First-principles data

Mo₃Si [Pm3̄n], C at a vacancy trap on the Si sublattice / r2SCAN+rVV10 on rescaled r2SCAN geometries (remark: not checked against measurements) / log₁₀(N_vac/N_host) for a trapped C fraction of 0.5 at T = 100 °C -38.8 / log₁₀(N_vac/N_host) for a trapped C fraction of 0.5 at T = 400 °C -22.1 / log₁₀(N_vac/N_host) for a trapped C fraction of 0.5 at T = 800 °C -14.4